Calculated properties

## Σ93 (825)[11-2] symmetric tilt grain boundary in fcc Al
r2SCAN results
remark: not checked against measurements
work of separation per unit area: 1.62 J m-2

## reaction CH<sub>3</sub>C(C)C(C)CH<sub>3</sub>* + O* → CH<sub>3</sub>C(C)C(C)CH<sub>2</sub>* + OH* on the Ru(0001) surface
harmonic transition-state theory on r2SCAN+rVV10//rev-vdW-DF2 results
remark: the same calculation in rev-vdW-DF2 missed its lab check on barriers
log₁₀(k<sub>1</sub>/s⁻¹), forward step, per site with θ = 1 for each adsorbed reactant, T = 200 °C: -3.4
log₁₀(k<sub>1</sub>/s⁻¹), forward step, per site with θ = 1 for each adsorbed reactant, T = 300 °C: -0.6
log₁₀(k<sub>1</sub>/s⁻¹), forward step, per site with θ = 1 for each adsorbed reactant, T = 400 °C: 1.4
base-10 logarithm of the per-site reverse rate constant in s⁻¹ at 300 °C and unit coverages: 4.5

## non-crystalline InGaZnO<sub>4</sub> formed by cooling at 270 kelvin per picosecond, O atom (bonded to 2 In, 1 Ga and 1 Zn; 2.93 Å from the defect) at an O vacancy holding one H (charge -1; as H on metal; the missing O was bonded to 2 In and 2 Zn; nearest metals Zn at 1.8 Å, In at 2.1 Å, Zn at 2.1 Å, In at 2.4 Å and Ga at 3.3 Å)
LAK on r2SCAN geometries results
remark: such values missed their lab check; a learned potential made the glass; it may ionize in a larger cell; metals trap two of the electrons, and in HSE06 such forms are almost never as stable as charge +1
¹⁷O C_Q: -1.89 MHz

## thermal-mode ALD of Mo<sub>3</sub>Si, step 1 MoOCl<sub>4</sub>, step 2 Si<sub>3</sub>H<sub>8</sub>, on the Si-terminated Mo<sub>3</sub>Si(110) growth surface, doses: 10 Pa for 2 s then 100 Pa for 10 s, with 5 s purges
a mean-field microkinetic model on optB88-vdW//rev-vdW-DF2 (worse than guessing on published processes) results
remark: this model missed its lab check; some by-products' volatility is assumed; saturation is unsure, as dense layers rebuild the surface; no growth of Mo3Si, with solid SiO2 favoured; that may be false, as this functional puts deposition too far uphill; the amount may depend on the film's assumed reach
net Mo GPC at 100 °C: 0.00 atoms/nm²
net Si GPC at 100 °C: 0.00 atoms/nm²
net Mo GPC at 200 °C: 0.00 atoms/nm²
net Si GPC at 200 °C: 0.00 atoms/nm²

## a-SiO<sub>2</sub> surface, OH coverage 4.1 nm⁻², etch step (*O)3SiF + H2O(g) → (*O)2SiF(OH) + *OH (H2O breaking the Si-O back bond), at a site where one Si atom starts bonded to F at 1.59, O at 1.60, O at 1.63, O at 1.63 Å, 1.45 nm² cell
ωB97M-V//r2SCAN+rVV10 with a CCSD(T) cluster correction results
remark: not checked against measurements; one patch of a glass that a learned potential made; one site of one small amorphous model; the reference surface relaxed to a lower form; the surface is metastable, as it has a lower form
adsorption energy of the reactant in the initial state, negative when bound: -0.71 eV
product energy with respect to the separated reactants: -1.13 eV

## CoCp2 adsorbed on bare Si(100), with buckled dimers (p(2×2)), coverage 0.85 per nm², intact
r2SCAN+rVV10 results
remark: partly dissociated, with a bond stretched by over 18%
substrate deformation energy E<sub>def</sub>,sub: 0.45 eV
adsorbate preparation energy: 2.81 eV
interaction energy (E<sub>int</sub>) of the distorted fragments, adsorbate and surface: -5.73 eV
E<sub>c</sub>^nl contribution to E<sub>ads</sub>: -0.53 eV

## Lu2Ni2In [P4/mbm], r2SCAN structure
r2SCAN+SOC + Boltzmann transport with a constant mean free path results
remark: the same calculation in r2SCAN missed its lab check
apparent carrier concentration from the magnitude of the mean Hall coefficient at 295 K: 23.3 ×10²² cm⁻³
μ<sub>H</sub>(295 K) per nm of mean free path: 0.162 cm2/V·s

## a Si dangling bond (backed by three O) with added F near the interface of SiO2 on Si(001) (model 4), 3.3 Å into the amorphous SiO2 from interface 1
HISS results
remark: one site in one model; its depth differs with its charge; the site was built around H, so may be tight; a lower structure may be missing; not checked against measurements
passivation reaction energy referenced to molecular F<sub>2</sub> (E<sub>F</sub> at Si mid-gap, negative = exothermic): -6.17 eV
energy of the passivation reaction consuming HF and liberating 1/2 H<sub>2</sub>, for a Fermi level in the middle of the Si gap (negative values exothermic): -3.12 eV

## second intermediate in the aqueous cleavage of the Si-O bond of Si(OPO(OH)2)(OSiH3)2-OSiH3 (a cluster model of SiO2) by acid hydrolysis with H3O⁺, 3 further explicit waters, etchant at 1 mol/L, associative path; at this point: adduct
B3LYP-D4/C-PCM results
d(Si–O) for the bond to the leaving group: 1.847 Å

## V_O filled by two H in amorphous Ga-Zn-O, Ga:Zn = 2:1, mean over sites
HISS results
remark: a learned potential made the glass; not checked against measurements
E<sub>CBM</sub> - E(+2/0): 0.44 eV
trap depth below E<sub>C</sub> of the (+2/0) level, after any downhill migration hop in each charge state: 0.52 eV

## gaseous tris(dimethylamino)(methyl)silane (SiMe(NMe2)3), Si atom (bonded to 3 N and C), isolated molecule
PBEsol ΔSCF on r2SCAN+rVV10 geometries results
Si 2p3/2 core-electron binding energy (CEBE) relative to vacuum after calibration to a single measured line: 105.98 eV
Si 2p3/2 binding energy shift relative to Si bonded to 4 H in gas-phase SiH<sub>4</sub>: -1.12 eV

## gas-phase reaction C6H5NH2 + Si(OCH3)(OSiH3)3 → Si(OH)(OSiH3)3 + C6H5NHCH3, second reactant: a molecular model of a methoxy group; surface modeled: silica
ωB97M-V//ωB97X-D3(BJ) results
remark: not checked against measurements
enthalpy of the singlet transition state relative to the separated reactants at 298 K: 270.0 kJ mol⁻¹

## wurtzite GaN with Be on 16.7% of the cation sites and Zr on 16.7% of the cation sites, stress-free, one quasi-random Ga32Be8Zr8N48 cell
LDA results
remark: the same calculation in HSE06 missed its lab check
computed energy band gap (counting any defect levels): 2.14 eV

## (100)-oriented HfF<sub>4</sub> surface, reaction Hf(C2H5)* + F* + C2H6(g) → Hf(C2H5)2* + HF(g) at a top Hf atom (originally bonded to 6 F), 1.52 nm² cell
rev-vdW-DF2//r2SCAN+rVV10 results
remark: not checked against measurements
ligand-uptake reaction energy: 2.77 eV

## aqueous reaction of the HF<sub>2</sub>⁻ ion with Ge(OH)<sub>3</sub>-NH<sub>2</sub> (a model cluster for the oxidised surface of germanium nitride) that breaks the Ge–N bond, 3 further explicit waters, etchant at 1 mol/L, associative path
ωB97M-V/SMD//B3LYP-D4 results
remark: this method missed its lab check
gas-phase ΔE<sub>el</sub> part of the activation Gibbs energy at 25 °C: 9.2 kJ mol⁻¹
solvation part of ΔG<sub>act</sub> (continuum model, T = 25 °C): -63.1 kJ mol⁻¹
zero-point vibrational energy (ZPVE) contribution to the Gibbs energy of activation at 25 °C: 23.5 kJ mol⁻¹
thermal enthalpy contribution to the Gibbs free energy of activation at 25 °C: -5.0 kJ mol⁻¹
entropic barrier −TΔS‡ at 25 °C: 62.6 kJ mol⁻¹

## the gas-phase reaction AlH2 → AlH + H
a collision-limit estimate on PBE0-D3(BJ) results
remark: not checked against measurements
log10(k∞,max/s⁻¹) at 200 °C: -7.9
log10(k∞,max/s⁻¹) at 300 °C: -3.9
log10(k∞,max/s⁻¹) at 400 °C: -1.0